First-principles data

Crystal & Symmetry & System & Method & Remark & Result \\
\hline
Al$_2$O$_3$ (amorphous, initially bare) after HF adsorption to a surface coverage of 14.4 per square nanometer & - & removal of one surface atom as H2O(g), periodic surface cell, 1.11 nm² in area & rev-vdW-DF2//r²SCAN+rVV10 & not checked against measurements; a rebuilt layer, which a real surface needn't reach; an upper bound; one patch of a glass that a learned potential made; the slab may be too thin & removal energy at the easiest site found, with any ligands taken from the surface 0.78 eV \\
non-crystalline In–Ga–Zn oxide with [In]:[Ga]:[Zn] = 10:1:1 & - & sample 2, generated by quenching, no defect introduced & r²SCAN ΔSCF & such values missed their lab check; a learned potential made the glass & Δ(ΔBE) vs. crystalline In$_2$O$_3$ (mean O 1s BE minus mean In 3d BE) -0.14 eV; shift of the average ΔBE (O 1s − Ga 2p) from its value in crystalline β-Ga$_2$O$_3$ -0.54 eV; Δ(ΔBE) vs. crystalline ZnO (mean O 1s BE minus mean Zn 2p BE) -0.63 eV \\
amorphous InGaZnO4 & - & O atom (bonded to 2 In and 1 Ga; to 3 In and 1 Ga without the defect; 1.97 Å from the defect) at interstitial H (charge -1; as a hydroxyl; nearest metals Zn at 2.4 Å, In at 2.6 Å, In at 2.6 Å, Zn at 2.8 Å and In at 3.2 Å) & LAK on r²SCAN geometries & such values missed their lab check; a learned potential made the glass; it may ionize in a larger cell; metals trap two of the electrons, and in HSE06 such forms are almost never as stable as charge +1; includes a lasting rearrangement of the glass & ¹⁷O quadrupole coupling constant (C_Q) 3.01 MHz \\
reaction AlCl2(OSiH3)(g) + e⁻ → AlCl(OSiH3)⁻(g) + Cl(g) & - & - & PBE0-D3(BJ)//ωB97X-D3(BJ) & not checked against measurements & thermochemical threshold at 0 K 2.83 eV \\
the reaction HfNCl* → HfN* + Cl* on Hf/N-terminated HfN(100) & - & - & harmonic transition-state theory on rev-vdW-DF2 & this method missed its lab check on barriers; the program warned about an electronic state & log10(k$_f$/s⁻¹) at 200 °C 5.6; log10(k$_f$/s⁻¹) at 300 °C 6.8; log10(k$_f$/s⁻¹) at 400 °C 7.6; log10 of the reverse rate coefficient in s⁻¹ per surface site at 300 °C, for unit coverages of the reacting species 9.8 \\
Me2AlCl on Si(110) whose top Si atoms each carry one H & - & coverage 0.80 × 10¹⁴ cm⁻², molecular state & rev-vdW-DF2//r²SCAN+rVV10 & not checked against measurements; counts from the monomer, though the vapour can be largely dimers & adsorption energy (negative if bound) -0.48 eV \\
CH$_2$OH* decomposition to CH$_2$* + OH* on an Si-terminated MnP-type RhSi(011) slab with axes labelled so that b < a < c & - & - & RPBE//rev-vdW-DF2 & - & reaction barrier measured from the adsorbed reactant 0.69 eV \\
single Pd atom on a freestanding h-BN monolayer with a tetravacancy made by removing one nitrogen atom and its three nearest neighbours & - & - & HSE06+rVV10 on r²SCAN+rVV10 geometries & the same calculation in r2SCAN+rVV10 missed its lab check; the top is a crossing of two electronic states & transition-state energy for penetration relative to the free atom -5.45 eV; energy of the penetration transition state referenced to the adatom on the pristine sheet -4.46 eV \\
an antiparallel bilayer of HfS2 sliding from AbC AcB to AbC BaC stacking & - & under a vertical pressure of 1 GPa, sites lettered from the bottom, anions in capitals & r²SCAN+rVV10 & not checked against measurements & shear domain wall energy (Frenkel-Kontorova model) 0.830 eV/nm; tensile domain wall energy (Frenkel-Kontorova model) 1.294 eV/nm; Frenkel–Kontorova soliton width for a tensile wall 6.37 nm \\
MeCp adsorbed on Ru(0001) & - & - & optB88-vdW//rev-vdW-DF2 & the same calculation in rev-vdW-DF2 missed its lab check & E$_{form}$ using CH$_4$ gas and H$_2$ gas as references 4.13 eV \\
initially bare Al(111), after adsorbing 3.6 I per nm² & - & 0.83 nm² cell & r²SCAN+rVV10 & from a provisional projection & ICOHP(I-Al), mean for added I bonded to 2 Al -2.47 eV; ICOBI-derived mean bond order of I–Al bonds formed by added I having 2 Al in the first coordination shell 0.43 \\
atomic N adsorbed on Ir(111), with a quarter layer of O in fcc hollows (2×2) & - & θ = 0.98 nm⁻² & r²SCAN+rVV10 & - & net charge of the adsorbed species by Bader partitioning -0.72 e; adsorption-induced work function change 0.15 eV; absolute value of the Hirshfeld magnetic moment on the adsorbate 0.00 μ_B \\
silyl-transfer reaction GaF$_3$ + SiH$_2$Cl$_2$ → Ga(SiHCl$_2$)F$_2$ + HF in the gas phase & - & - & transition-state theory with Eckart tunneling on r²SCAN-D4//ωB97X-D3(BJ) & not checked against measurements & log10 of the bimolecular rate constant in cm³/(molecule·s) at 100 °C (high-pressure limit) -29.1; log10 of the bimolecular rate constant in cm³/(molecule·s) at 200 °C (high-pressure limit) -26.0; log10 of the bimolecular rate constant in cm³/(molecule·s) at 300 °C (high-pressure limit) -23.9; log10 of the bimolecular rate constant in cm³/(molecule·s) at 400 °C (high-pressure limit) -22.4 \\
wurtzite AlN & P63mc & Si on Al's site next to a vacancy of Al, in the lowest form on its migration path & PBEsol & a rival form or path lies close; not checked against measurements & lowest principal value of the force dipole tensor at defect charge q = -2, Fermi level at the top of the valence band (positive when it dilates the crystal) -12.3 eV; second-largest principal value of the elastic dipole tensor P$_{ij}$ at q = -2 with the Fermi level at the valence band edge (positive sign for expansion) 10.3 eV; highest principal component of the elastic dipole tensor, P$_{max}$ (charge state -2, Fermi level at the valence band maximum, positive for expansion of the host) 10.3 eV \\
substitutional N at the O site in a-InGaZnO with In:Ga:Zn = 1:2:1 & - & mean of the values at the individual sites & HSE06 & a learned potential made the glass; not checked against measurements, and a related check on crystals missed; a single hole may be bound too weakly & (+/0) level's depth below the conduction band minimum 1.01 eV; (0/−) level's depth below the conduction band minimum 0.95 eV; (+/0) level relative to the valence band maximum 1.72 eV; (0/−) level relative to the valence band maximum 1.78 eV \\
reaction Ni(acac)2* → Ni(CH3C(O)CC(CH3)O)(acac)* + H* on Al/Ni-terminated NiAl(110) precovered with 12.2 Al per nm² & - & 1.64 nm² cell, acac: acetylacetonate & optB88-vdW//rev-vdW-DF2 & the same calculation in rev-vdW-DF2 missed its lab check on clean surfaces' barriers & transition-state energy relative to the gas-phase reactant -2.18 eV \\
tetragonal P42/nmc phase of Hf$_{0.5}$Zr$_{0.5}$O$_2$ with La on 6.25% of the cation sublattice, 1.56% of O sites vacant for charge compensation and a further 1.56% vacant without compensation & - & σ = 0, single SQS configuration, Hf$_{15}$Zr$_{15}$La$_2$O$_{62}$ & HSE06 & not checked against measurements; the tetragonal cell is distorted, and is tetragonal only on average; the cell is held, and may deform if free & average high-frequency dielectric constant ε$_∞$ 4.69 \\
t-HfO$_2$ (space group P42/nmc) co-doped with 12.5% Al and 6.25% Si on cation sites plus 3.12% compensating V_O per O site & - & σ = 0, single SQS configuration, Hf$_{26}$Al$_4$Si$_2$O$_{62}$ & r²SCAN+rVV10 & this method missed its lab check; the tetragonal cell is distorted, and is tetragonal only on average & mean strain-clamped static permittivity, electronic plus ionic 25.4; lowest principal static κ at fixed strain 18.0; intermediate principal component of the static permittivity tensor (clamped) 24.7; greatest principal value of the static relative permittivity tensor at zero strain change 33.6 \\
gaseous MoO2I2 & - & - & PBE0-D3(BJ) & - & electric dipole moment 1.80 D; energy of the highest occupied molecular orbital -8.28 eV; calculated E$_{LUMO}$ − E$_{HOMO}$ 4.35 eV; zero-point vibrational energy (ZPVE) 21.2 kJ mol⁻¹; S°(298 K) 374 J/(mol K); harmonic wavenumber of the strongest infrared band 1023 cm⁻¹ \\
substitutional Au on the Ti site in amorphous Ti$_{42}$C$_{17}$N$_{41}$ & - & avg. over sites & RPBE on r²SCAN geometries & not checked against measurements; a learned potential made the glass; some hops differ from the host atom's; some hops don't start from their lowest state; sites were chosen for an easy hop of the host's atom & solute–vacancy binding energy for an adjacent Ti vacancy (positive = attraction) 0.42 eV \\
gas-phase reaction Ir(acac)(cod) → Ir(acac) + cod & - & acac: acetylacetonato, cod: 1,5-cyclooctadiene & a collision-limit estimate on ωB97M(2)//PBE0-D3(BJ) & not checked against measurements & log10 of the upper limit to the high-pressure-limit rate constant (s⁻¹) at 200 °C -35.9; log10 of the upper limit to the high-pressure-limit rate constant (s⁻¹) at 300 °C -26.0; log10 of the upper limit to the high-pressure-limit rate constant (s⁻¹) at 400 °C -19.1 \\
monoclinic ZrO$_2$ & - & F on the O site, 1×10²⁰ defects per cm³ on 3-coordinated O sites, each of charge +1, excluding phonon scattering by free carriers & r²SCAN + T-matrix and Boltzmann transport & this method missed its lab check on dopants that give free carriers; the host's anharmonic force constants fit less well than usual & average phonon-defect relaxation rate 1/τ at 1.5 THz, mass mismatch only 0.00069 ns⁻¹; average phonon-defect relaxation rate 1/τ at 2 THz, mass mismatch only 0.0024 ns⁻¹; average phonon-defect relaxation rate 1/τ at 3 THz, mass mismatch only 0.024 ns⁻¹; average phonon-defect relaxation rate 1/τ at 4 THz, mass mismatch only 0.33 ns⁻¹; average phonon-defect relaxation rate 1/τ at 6 THz, mass mismatch only 1.7 ns⁻¹; average phonon-defect relaxation rate 1/τ at 8 THz, mass mismatch only 3.6 ns⁻¹ \\
reactant complex of the gas-phase reaction MoO2Br2 + SiH3NHSiH3 → MoO2(N(SiH3)2)Br + HBr & - & singlet; second reactant: a molecular model of an imide bridge; surface modeled: silicon nitride & ωB97X-D3(BJ) & - & distance between the Mo and Br atoms whose bond is broken in the reaction 2.50 angstrom; Mayer bond order (MBO) of the Mo–Br bond cleaved during the reaction 0.91; distance between the H and N atoms whose bond is broken in the reaction 1.02 angstrom; Mayer bond order (MBO) of the H–N bond cleaved during the reaction 0.89; separation of the molybdenum and nitrogen atoms between which the reaction forms a bond 2.28 angstrom; Mo-N Mayer bond order (bond formed by the reaction) 0.44 \\
LaPdGa6 & P4/mmm & r2SCAN structure & r²SCAN+SOC & - & ρλ along the a axis at constant λ 14.6 ×10⁻¹⁶ Ω m²; (ρ₀λ)_c, constant mean free path 31.9 ×10⁻¹⁶ Ω m²; ρλ (constant λ, from direction-averaged σ) 17.8 ×10⁻¹⁶ Ω m² \\
CH3CCHCCH3 adsorbed on Co/Si-terminated CoSi2(110) & - & - & rev-vdW-DF2 & - & smallest bond length between C of the adsorbate and Si of the surface 1.88 angstrom; smallest bond length between C of the adsorbate and Co of the surface 2.10 angstrom; largest C-C bond length inside the adsorbate 1.51 angstrom \\
model SiOCH: methylated a-SiO$_2$, 2.8 Si-CH$_3$ nm⁻², 1.4 OH nm⁻² & - & reaction OH* + PhPO3H2 → C6H6O3P* + H2O (PhPO3H2 = phenylphosphonic acid), 10 Pa gas pressure, 1.45 nm² cell & transition-state theory on ωB97M-V//r²SCAN+rVV10 & r2SCAN+rVV10 missed its lab check on sticking probabilities; one patch of a glass that a learned potential made; the slab may have a lower form & E$_a$(from adsorbed state, 250 °C) in the Arrhenius rate law 1.97 eV; log10(k/s⁻¹) from the adsorbed state at 250 °C -5.8; log10 of the reactive sticking probability at 250 °C -11.8 \\
reaction Si$_2$Cl$_6$(g) + e⁻ → Si(SiCl$_3$)Cl$_2$⁺(g) + Cl(g) + 2e⁻ & - & - & r²SCAN-D4//ωB97X-D3(BJ) & not checked against measurements & thermochemical threshold at 0 K 12.12 eV \\
gaseous methoxytrimethylsilane (SiMe3(OMe)) & - & C atom (bonded to 3 H and O), isolated gas-phase molecule & PBEsol ΔSCF on r²SCAN+rVV10 geometries & - & carbon 1s ionisation energy referred to the vacuum level and calibrated against one measured line 292.07 eV; C 1s core-level shift with respect to C bound to 4 H atoms in gaseous CH$_4$ 1.23 eV \\
Σ21 (4-21)[11-2] symmetric tilt grain boundary in bcc Mo & - & - & r2SCAN & not checked against measurements & work of separation into two free surfaces 4.47 J m-2 \\
theta-CuAl$_2$ & - & P on the Cu site & PBEsol & not checked against measurements & Ω$_{rel}$ 3.7 Å^3; slope of the defect formation energy versus biaxial strain in the (001) plane (tensile positive) 27 meV/%; strain derivative of the defect formation energy under uniaxial tension along [100] 9 meV/% \\
rutile TiO$_2$ with 2 Ti replaced by Gd and 1 oxygen vacancy in a supercell of 16 formula units & - & lowest-energy configuration found, relaxed to zero stress, space group P1, parent rutile axes with a ≤ b & PBEsol & the same calculation in r2SCAN+rVV10 missed its lab check; the rutile cell is partly reconstructed; the rutile cell can't hold a distortion that may lower it; the cell is polar, so this may be a frozen ferroelectric's response; undoped rutile TiO2 comes out much too soft & ω$_{soft}$ (E ∥ a) 43 cm⁻¹; b-axis soft-mode frequency 43 cm⁻¹; wavenumber of the soft transverse optical phonon polarised along c 58 cm⁻¹; soft-mode fraction of the ionic dielectric constant along a 0.11; relative weight of the soft mode in the phonon part of the permittivity (E ∥ b) 0.10; soft-mode fraction of the ionic dielectric constant along c 0.19 \\
Mo at the Σ11 (113)[1-10] symmetric tilt grain boundary of fcc Rh & - & Γ = 1/0.84 atoms/nm² & PBEsol & the same calculation in r2SCAN missed its lab check & segregation energy at the most stable site, relative to a substitutional site in bulk Rh (negative = favorable segregation) -0.01 eV \\